First-principles data

gaseous GaF3(PMe3)⁺, doublet, in loosely held pieces, cation of: trifluoro(trimethylphosphine)gallium
functional: ωB97X-D3(BJ)
smallest Ga–F separation: 1.707 Å
Ga–P interatomic distance: 3.613 Å